tetragonal Al5NP4 (space group I-4, No. 82), neutral Al vacancy (next to 1 N), 30-site supercell / DFT-r2SCAN / M_tot per cell: 0.998 μ_B / maximum atom-resolved spin moment: 0.232 μ_B
trigonal Sc10Ge3Te3 (space group P31m, No. 157), Al incorporated on the Ge sublattice, 1 out of 9 / DFT-HSE06 / substitutional energy: 1.0 eV
tetragonal AlAgCoTi (space group P4mm, No. 99) / EAM (force field) (remark: doubtful: it relaxed to a cell whose proportions differ from the given one's by over 8%) / softest optical mode frequency at q = 0 (negative if unstable): 90.03 cm⁻¹
PtCuZn3 (space group C2/c) / PET-OMat-S (machine-learned potential) / softest optical mode frequency at q = 0 (negative if unstable): 50.18 cm⁻¹
monoclinic Ga2PtHf2 (space group C2/m, No. 12) / WC / DOS within ~0.2 eV of E_F: 0.676 states/eV per atom
tetragonal Al4Cu4La3 (space group I-42m, No. 121), Ag incorporated on the Cu sublattice, 1 out of 12 / DFT-PBEsol / substitutional energy: 0.0 eV
InGaTe3 (space group P1), neutral Ga-on-In antisite, 30-atom cell, from the pure elements / PET-MAD-S 1.6+D3(BJ) (machine-learned potential) / defect formation energy: 0.1 eV
rhombohedral VTiHf2N4 (space group R-3m, No. 166) / vdW-DF2 / DOS within ~0.4 eV of E_F: 0.518 states/eV per atom
monoclinic InHg2Se (space group C2/m, No. 12) / DFT-PBEsol / minimum distance between any two atoms: 2.672 angstrom
tetragonal Ra2GeO4(0 0 1) surface (space group I4/mmm, No. 139), d_slab = 13.3 Å / DFT-HSE06 / conduction band minimum below the vacuum level: 0.7 eV
tetragonal Pt4Rh4Ru(1 0 0) surface (space group I4/mmm, No. 139), d_slab = 12.2 Å / DFT-r2SCAN / DOS within ~0.2 eV of E_F: 1.441 states/eV per atom
trigonal MoSTe (space group P3m1, No. 156), P incorporated on the S sublattice (site 1 of 3), 1 out of 12 / r²SCAN+D3(BJ) / substitutional energy: 1.4 eV
Ba2AuO2I (space group R-3m), (11-20) surface, 8.7 Å film / rev-vdW-DF2 / conduction band minimum below the vacuum level: 2.0 eV
monoclinic Co2TiSe3 (space group P21/m, No. 11), ultrathin sheet, 2 layers thick / rVV10 / E_vac − E_F: 5.1 eV
monoclinic ordered TaTe1.75S0.25 (space group Pm, No. 6) / rev-vdW-DF2 / crystallographic density D_x: 8.855 g cm⁻³ / ⟨d_NN⟩: 2.705 angstrom / cell length a: 6.297 angstrom / lattice parameter b: 3.637 angstrom / unit-cell edge length c: 13.67 angstrom / conventional unit-cell parameter β: 99.03 degrees
monoclinic Ga9Cu2Ca3 (space group C2/m, No. 12), neutral Ga vacancy (6-fold site), 28-site supercell / DFT-r2SCAN / DOS within ~0.4 eV of E_F: 0.272 states/eV per atom
Pb4S3Se (space group Fmm2), neutral Pb interstitial, 32-atom cell, from the pure elements / DFT-HSE06 (remark: doubtful: it includes the strain energy of another functional's geometry) / defect formation energy: 3.2 eV
cubic CoPSe(0 0 1) surface (space group P213, No. 198), d_slab = 13.8 Å / EV93 / conduction band minimum below the vacuum level: 4.4 eV
half-Heusler PbAuHo(1 1 0) surface, d_slab = 4.8 Å / DFT-PBEsol / ⟨d_NN⟩: 2.836 angstrom / slab thickness between the outermost nuclei: 2.613 angstrom / minimum distance between any two atoms: 2.784 angstrom
cubic ZnAgScY (space group F-43m, No. 216), Hg incorporated on the Zn sublattice, 1 out of 8 / DFT-r2SCAN / substitutional energy: -0.4 eV
wolframite-type NbGaO4(0 0 1) surface, d_slab = 4.9 Å / HISS+SOC / calculated energy gap: 5.1 eV
tetragonal ordered Hf0.2Ti0.8C(1 1 0) surface (space group I4/mmm, No. 139), d_slab = 8.7 Å / DFT-PBEsol / DOS within ~0.2 eV of E_F: 0.177 states/eV per atom
rhombohedral HgK2Cs2Sb2(11-20) surface (space group R-3m, No. 166), d_slab = 9.1 Å / HISS (remark: doubtful: it includes the strain energy of another functional's geometry) / specific surface energy: 0.2 J/m²
tetragonal NbScAs (space group P4/nmm, No. 129), Mo incorporated on the Nb sublattice, 1 out of 8 / mBEEF / DOS within ~0.4 eV of E_F: 0.594 states/eV per atom
full-Heusler Ru2TiSi(1 1 0) surface, d_slab = 6.3 Å / DFT-r2SCAN / ⟨d_NN⟩: 2.524 angstrom / slab thickness between the outermost nuclei: 4.296 angstrom / minimum distance between any two atoms: 2.472 angstrom
hexagonal YHBrI (space group P63mc, No. 186), ultrathin sheet, 3 layers thick / PET-OMat-S+D3(BJ) (machine-learned potential) / cleaving energy: 0.3 J/m²
tetragonal Cd7S5Se2 (space group I-4m2, No. 119) / DFT-r2SCAN / calculated largest spacing between adjacent energy levels near the Fermi level: 1.319 eV / calculated energy separation between the highest filled and lowest empty states: 1.319 eV
NiSn4 (space group P4/nbm) / N12 / DOS within ~0.2 eV of E_F: 0.493 states/eV per atom
cubic Sn4Pt4Mn3Li (space group P-43m, No. 215) / PBEsol+DMFT / largest screened d-shell local moment in the paramagnetic phase: 3.858 μ_B / largest instantaneous d-shell magnetic moment: 3.966 μ_B
U2Co2Sn (space group P4/mbm), (100) surface, 10.8 Å film / PBEsol+SOC / magnetic moment per atom: 0.2 μ_B/atom
fluorite-type Al2Pt, Pd incorporated on the Al sublattice, 1 out of 16 / r²SCAN+rVV10 / DOS within ~0.4 eV of E_F: 0.381 states/eV per atom
tetragonal Al4RhLaSi2 (space group P4/mmm, No. 123) / TASK / DOS within ~0.4 eV of E_F: 0.252 states/eV per atom